Simulation summary

Calculations on scandium lanthanum bismuth oxide (Sc₄La₃BiO₁₂) (P1, #1) ((001)-plane biaxial strain: +2%, cell clamped out of plane) with CAM-B3LYP yield a calculated band gap of 7.67 eV.